Calculated properties

| crystal | space group | system | functional | result |
|---|---|---|---|---|
| orthorhombic calcium zirconium oxide | Pnma, No. 62 | under 12 GPa pressure | vdW-DF-C09 | computed direct band gap 4.084 eV |
| rhombohedral tin sesquiselenide | R-3, No. 148 | - | PET-MAD-S 1.6 (machine-learned potential) | heat of formation -0.3 eV atom⁻¹ |
| B2 InY | Pm-3m, No. 221 | - | PET-MAD-S 1.6 (machine-learned potential) | elastic stiffness constant C11 50.13 GPa; elastic stiffness constant C12 52.53 GPa; elastic stiffness constant C44 40.95 GPa |
| Ca2GeS4 | P21/m | +2.4% uniaxial strain along [001], other dimensions held | revPBE0 | computed direct band gap 4.181 eV |